Calculated properties

## Al2Te5 [No. 36]
rVV10 results
min. optical phonon freq. at Γ (imag. as negative): 19.04 cm-1

## LuScS2BrCl [Pmm2]
SevenNet-l3i5+D3(BJ) (machine-learned potential) results
shear modulus (VRH average): 19.38 GPa
Hill-averaged Young's modulus: 47.89 GPa
Poisson's ratio (Hill): 0.235

## Ca4Pt [No. 221]
PET-OMat-S (machine-learned potential) results
E_form: -0.4 eV/atom

## Ga2AlBAs4 [P3m1]
GFN1-xTB (tight binding) results
elastic stiffness c44: 24.92 GPa
Poisson's ratio (Hill): 0.313
Vickers hardness (empirical model): 4.866 GPa
v_L (polycrystal): 4.966 km s⁻¹
polycrystalline transverse sound velocity: 2.590 km s⁻¹
Debye temperature from elastic wave velocities: 314.7 K

## TaNb2Mo5 [I4/mmm], -1% biaxial strain in the (001) plane
PET-OMat-S (machine-learned potential) results
volume: 16 Å³/atom

## AgLa2Y [No. 119], on the lattice of MgLa2Y
PET-MAD-S 1.6 (machine-learned potential) results
remark: without LO-TO splitting
top zone-centre optical mode: 112 cm-1

## Zr4Ge2CN [No. 164]
HSE results
D(E) averaged from about 0.2 eV below to about 0.2 eV above E_F: 0.312 states/eV per atom
shear modulus (VRH average): 99.98 GPa
Hill-averaged Young's modulus: 249.8 GPa
elastic stiffness c11: 275.5 GPa
elastic stiffness c12: 98.98 GPa
elastic stiffness c13: 112.9 GPa

## Rh4GaAlSn2 [No. 47], on the lattice of Co4GaAlSn2
r²SCAN results
D(E) averaged from about 0.2 eV below to about 0.2 eV above E_F: 0.679 states/eV per atom

## CuAlO2 [No. 122]
r²SCAN results
D(E) averaged from about 0.4 eV below to about 0.4 eV above E_F: 0.593 states/eV per atom
highest Gamma-point phonon wavenumber of the calculated cell: 800.6 cm-1

## LuNbO4 [No. 125]
HSE06+BSE results
remark: doubtful
binding energy E_b of the lowest-energy direct exciton: 0.984 eV
n at 589 nm including e–h interaction: 2.209

## ScNi6P4 [P-6m2]
rVV10 results
D(E) averaged from about 0.4 eV below to about 0.4 eV above E_F: 0.591 states/eV per atom

## Sn2TiSe4Te2 [C2/m]
rVV10 results
remark: doubtful: it relaxed to a cell whose proportions differ from the given one's by over 8%
E_form: -0.5 eV/atom

## Ca2IrPdZn [No. 8]
HSE results
theoretical band gap E_g: 0.0 eV

## In3Ga2P2As3 [No. 160]
GGA-PBEsol results
bulk elastic modulus: 64 GPa

## MoNi2Ga [No. 123]
r2SCAN+SOC results
remark: doubtful
⟨v_F⟩: 3.480 10⁵ m/s

## 2H-VTe2 [No. 194]
LDA (VWN) results
magnetization M: 0.3 Bohr magnetons per atom